First-principles data

Task: estimate the PET-OMat-S (machine-learned potential) result for Ti2PdNiSi4 (space group Pm, No. 6) (-2.4% strain applied along the [010] axis).
Answer: V/N 13.8 Å3/atom

Q: What does r2SCAN give for Pd5PtSn8 (space group P2/m) (+1.2% shear strain between [001] and [010])?
A: The electronic DOS in a window of about ±0.4 eV centered on the Fermi energy is 0.339 states/eV per atom, the elastic strain energy is 0.392 meV per atom and the shear stress is 0.494 GPa.

Q: What does PBEsol+D3(BJ) give for LGSe (space group P-4m2, No. 115) (remark: doubtful)?
A: The harmonic average of the effective mass of holes over crystal directions is 0.424 m₀.

Task: estimate the MVS result for trirutile Ta2VO6 (remark: not the ground state).
Answer: largest atomic spin magnetic moment 2.330 μ_B

Q: What does PET-OMat-S (machine-learned potential) give for VPSe (space group Immm, No. 71)?
A: The ΔEf is -0.61 eV per atom.

Task: estimate the BEEF-vdW result for NiCr2SnO6 (space group R3, No. 146).
Answer: net magnetic moment μ 0.40 μB per atom

As measured, Ag2SO3 (P21/c) has an optical gap of 3.31 eV (powder, UV-vis diffuse reflectance).
Q: What does PBEsol give for silver sulphite (space group P2_1/c, No. 14)?
A: The calculated energy gap is 2.13 eV.

Task: estimate the PBEsol result for Ru2NiSn (space group P4/mmm).
Answer: mass density 11.15 g cm⁻³, mean nearest-neighbour (NN) spacing 2.639 Å, a 4.249 Å, cell parameter along the c axis 3.129 Å and Ru-site bond length averaged over the 12 nearest neighbours 2.761 Å

Q: What does HSE06 give for K6Fe2O5 (space group Cm)?
A: The net magnetic moment μ is 0.00 μB per atom.

Q: What does PBEsol give for InAl3As4 (space group Pc, No. 7)?
A: The V/N is 24.1 Å3/atom.

Task: estimate the HSEsol result for TiZr3S4Se4 (space group P3m1) (-1% uniaxial strain along [1-100]).
Answer: calculated energy gap 0.73 eV

Task: estimate the MACE-MPA-0 (machine-learned potential) result for Ta3Ag2 (space group I4/mmm, No. 139).
Answer: C44 67.80 GPa, VRH Poisson's ratio 0.354, aggregate compressional wave velocity VP 3.490 km s⁻¹, S-wave velocity of the polycrystalline material 1.659 km s⁻¹ and Debye temperature from elastic constants 212.2 K

Task: estimate the r2SCAN result for BaSiS3 (space group C2/m, No. 12).
Answer: electron effective mass m* 0.74 m₀

Task: estimate the PET-OMat-S (machine-learned potential) result for CaNi5AlGa (space group Cmcm, No. 63).
Answer: K0 110 GPa

Q: What does rVV10 give for Si2H7N3O2 (space group P-1, No. 2)?
A: The V/N is 10.7 Å3/atom.

Task: estimate the PET-OMat-S (machine-learned potential) result for PtCu6Pb (space group P-6m2, No. 187).
Answer: lowest zone-centre optic mode frequency (negative when imaginary) 33.12 cm⁻¹

Q: What does HSE06 give for Hf5FeAg4 (space group P4/mmm, No. 123) (remark: doubtful: the cell isn't fully relaxed)?
A: The V/N is 19.2 Å3/atom.

Q: What does HSE06 give for BaSnBi2 (space group Cmcm, No. 63)?
A: The calculated energy gap is 0.00 eV.

Experiment gives unstrained Zn3P2 (tetragonal, P42/nmc) a band gap of 1.5 eV (direct).
Q: What does evGW0@r²SCAN give for alpha-Zn3P2 (space group P42/nmc) (-3% biaxial strain in the (001) plane)?
A: The calculated direct gap Eg,dir is 0.806 eV.

Task: estimate the r2SCAN result for Ag2FeSnS4 (space group Fmm2, No. 42) (biaxially strained by -2% in the (001) plane).
Answer: net magnetic moment μ 0.00 μB per atom

Q: What does r2SCAN give for Nb5MoMn4 (space group P4/mmm, No. 123)?
A: The calculated energy gap is 0.00 eV.

Q: What does TPSS give for BaCa3S4 (space group Cmmm, No. 65)?
A: The V/N is 25.7 Å3/atom.

Q: What does PET-MAD-S 1.6 (machine-learned potential) give for Rb2LiAuH6 (space group I4/mmm, No. 139)?
A: The lowest zone-centre optic mode frequency (negative when imaginary) is 73.23 cm⁻¹.

Task: estimate the PBEsol result for Mg3HfRh8 (space group P3m1, No. 156).
Answer: mass density 9.534 g cm⁻³, mean nearest-neighbour (NN) spacing 2.649 Å, a 5.094 Å, cell parameter along the c axis 8.328 Å and Rh-site bond distance averaged over the first neighbor shell 2.669 Å